tetragonal CdYCaNaF8 [I-4m2, No. 119] | r2SCAN | Y 4d orbital occupancy per atom: 0.9 | band center ε_4d − E_VBM of occupied Y states: -2.24 eV | Cd 4d orbital occupancy per atom: 10 | band center ε_4d − E_VBM of occupied Cd states: -4.53 eV | F 2p orbital occupancy per atom: 5.7 | band center ε_2p − E_VBM of occupied F states: -1.44 eV
orthorhombic Ga2NiYb [Cmcm, No. 63] | r2SCAN | ε2 at 0.5 eV excluding the intraband (Drude) term: 87 | ε2 at 0.75 eV excluding the intraband (Drude) term: 46 | ε2 at 1 eV excluding the intraband (Drude) term: 30 | ε2 at 1.25 eV excluding the intraband (Drude) term: 26 | ε2 at 1.5 eV excluding the intraband (Drude) term: 21 | ε2 at 2 eV excluding the intraband (Drude) term: 15